First-principles data

| crystal | space group | theory | adhesion energy per unit area on MgO(001) at the r²SCAN+rVV10 level [J m-2] |
|---|---|---|---|
| tetragonal Ta-Tc compound Ta2Tc | I4/mmm, No. 139 | r²SCAN+rVV10 | 2.17 |